compound	space group	case	theory	remark	work function Φ [eV]
Ni3AuBi8	R-3	(0001) surface, 3.7 Å film	DFT-PBEsol	-	3.93
FeIr2Pd (11-20) surface	R-3m, rhombohedral	8.1 Å thick	vdW-DF	-	4.40
MgScIr2Ga2	-	(11-20) film, about 9 Å thick, with Ge for the outermost Ga	vdW-DF-cx	doubtful	4.19
La3Pd (110) surface	Cmcm, orthorhombic	11.0 Å thick	HSE12	-	2.62
Co4AgAl5 (110) surface	P4/mmm, tetragonal	8.0 Å thick	DFT (LDA)	-	4.94
CaIn2Ga2 (100) surface	I4/mmm, tetragonal	6.8 Å thick	mTASK	-	3.80
Ca6NiSb2	P-62m	(10-10) surface, 21.4 Å film	DFT (LDA)	-	2.97
ordered MoSe0.5Te1.5	-	Mo_Se (q = 0) center in a sheet, cell size N_atoms = 36	HSE12	doubtful	4.46